Calculated properties

1. gaseous Co(OSi(NH2)3)(CO)2: ωB97M-V//ωB97X-D3(BJ) (remark: a ground state's spin is unsure) energy of the singlet relative to the triplet 15.4 kJ/mol
2. gaseous IrCl3: PW6B95-D3(BJ)//ωB97X-D3(BJ) (remark: strong spin-orbit coupling is left out) energy of the singlet relative to the triplet 18.3 kJ/mol
3. gaseous Co(SiH3)(CO)2: ωB97M-V//ωB97X-D3(BJ) (remark: a ground state's spin is unsure) energy of the singlet relative to the triplet 32.1 kJ/mol
4. gaseous Co(acac)(CO)2, acac: acetylacetonato: ωB97M-V//PBE0-D3(BJ) (remark: a ground state's spin is unsure) energy of the singlet relative to the triplet 7.5 kJ/mol